cubic LiV₃O₄ in I4₁32 was studied in r2SCAN, where its volume equals 9 Å^3/atom. Within r2SCAN, tetragonal Ca₁₃La₃O₁₄ in P4mm (remark: the magnetic order is undecided) is found to have a total magnetic moment per atom of 0.0 μ_B/atom. Be3Al2C3 in R-3m was studied in diffusion Monte Carlo on cohesion (with LDA's fixed nodes, against r2SCAN), where its cohesive energy correction ΔE_coh from diffusion quantum Monte Carlo equals -0.17 eV per atom. cubic Pd₂MnIn in Fm3̄m (double counting: fixed, kelvin: 600) was studied in PBEsol+DMFT at 600 K with a fixed double counting, where its magnetic-ion character at the poorer band edge in DMFT, set to 0 if gapless or if a wide band determines the gap equals 0.00 %. Fe13Zr2O20 in I-4 was studied in HSE06, where its computed band gap equals 1.3 eV. orthorhombic BiNi₂ScO₆ in Pmc2₁ was studied in r2SCAN+U, where its density equals 7.35 g/cm³, its decomposition energy (negative if stable) equals 85 meV atom⁻¹ and its electronic density of states at the Fermi level N(E_F) equals 0.21 per eV per atom. Within r2SCAN, LiAg4Fe3F14 in R-3m is found to have a computed band gap of 0.5 eV. tetragonal MgTiTe in I4/mmm was studied in r2SCAN+rVV10, where its E_f equals -0.3 eV per atom.